First-principles data

With r²SCAN+rVV10, we obtain for CdZnSe2 [#156] a percent change of axes for 1 percent of volume (a) of 0.37 and a percent change of axes for 1 percent of volume (c) of 0.25. With r²SCAN with spin–orbit coupling, we obtain for n-type carriers in RhAs2 (rhodium diarsenide) [#14] (remark: The undoped crystal's own electrons and holes change the coefficient by 10 μV/K or more up to 10¹⁹ per cm³ at 600 K and up to 10²⁰ at 900 K, and the second set's often at heavier doping and lower temperature too. Those values, of which some even have their sign reversed, hang on the gap, and on giving electrons and holes the same relaxation time. r2SCAN usually makes a gap too narrow. HSE06 gives these bands a gap of 0.68 eV) a Seebeck coefficient at 600 K (doping 1e+18 per cm³) of -58 μV/K, a Seebeck coefficient at 600 K (doping 1e+19 per cm³) of -442 μV/K, a Seebeck coefficient at 600 K (doping 1e+20 per cm³) of -319 μV/K and a Seebeck coefficient at 600 K (doping 1e+21 per cm³) of -162 μV/K. With r²SCAN with spin–orbit coupling, we obtain for electrons in CuIn3P2S2 [P-4m2] (remark: The undoped crystal's own electrons and holes change the coefficient by 10 μV/K or more up to 10¹⁸ per cm³ at 600 K and up to 10¹⁹ at 900 K, and the second set's often at heavier doping and lower temperature too. Those values hang on the gap, and on giving electrons and holes the same relaxation time. r2SCAN usually makes a gap too narrow. HSE06 gives these bands a gap of 1.02 eV) a highest power factor over relaxation time (300 K) of 1.0 ×10¹⁰ W/(m K² s), a highest power factor over relaxation time (600 K) of 2.9 ×10¹⁰ W/(m K² s) and a highest power factor over relaxation time (900 K) of 6.4 ×10¹⁰ W/(m K² s). Calculations on Al10Si2O19 [Pm] with r2SCAN (remark: signs depend on the cell's orientation) yield a Pockels coefficient (r51) of 0.06 pm/V, a Pockels coefficient (r11) of 0.04 pm/V, a Pockels coefficient (r23) of -0.02 pm/V and a Pockels coefficient (r21) of 0.00 pm/V.